Task: estimate the HSE06 result for a S–Lu defect pair (S_O–Lu_Hf) in monoclinic HfO₂ (remark: Lu_Hf–S_O(+7) may not be converged; S_O(+8) may not be converged; a level of Lu_Hf–S_O may be missing).
Answer: E_bind (Fermi level at the host's own trapped hole's level, positive = bound) 1.38 eV